Calculated properties

clean Mo(110) surface, surface Mo atom (bonded to H and 10 Mo, and to Al of the adsorbate; level with the adsorbate-free surface's top heavy atom) beside the adsorbed product of the step AlHMe2 → AlMe2* + H*, coverage = 0.89/nm2; PBEsol ΔSCF on r2SCAN+rVV10 geometries (remark: its lab check passed, but had no case like this; the product may have lower forms); Mo 3d5/2 binding energy (referenced to the Fermi level, calibrated to one measured line): 227.60 eV; Mo 3d5/2 CLS relative to the substrate component: -0.30 eV